When the reaction [C4H9S]* + WOCl4 → Cl* + [C4H9S]WOCl3* at a full inhibitor layer of butanethiol (bound by BuSH → C4H9S* + ½ H2; 5.6 per nm²), less one molecule per cell, on TiN(100) (clean surface) (supercell area 1.78 nm², p_gas = 10 Pa) is calculated with transition-state theory on rev-vdW-DF2//r²SCAN+rVV10 (remark: not checked against measurements; from a constrained structure, not a true saddle; other bonds change too; the reference layer relaxed to a lower form; the top may be a constrained point on the way into the layer; with estimated vibrations), the lg(k_rev/s⁻¹), T = 400 °C is 5.6. We ran transition-state theory on rev-vdW-DF2//r²SCAN+rVV10 on the reaction Ta(NtBu)(NMe2)3 → C10H26N4Ta* + H* (by C-H scission; Ta(NtBu)(NMe2)3 = (tert-butylimido)tris(dimethylamido)tantalum) at a full inhibitor layer of (dimethylamino)trimethylsilane (bound by SiMe3(NMe2) → SiC5H14N* + ½ H2; 2.0 per nm²) on clean Mo(110) surface (supercell area 1.54 nm², p_gas = 10 Pa) (remark: not checked against measurements; a product has no bond to the surface, and might desorb; with estimated vibrations) and found that its lg(k_rev/s⁻¹), T = 250 °C is 7.7.